DFT results

formula; case; theory; remark; segregation energy relative to the equivalent site 4.4 Å below the surface (negative if this site is favored) [eV]
F in place of one Si atom in the top plane of the Co/Si-terminated CoSi(100) surface; F relaxes off the site; rev-vdW-DF2; this method missed its lab check on pure metals; -2.84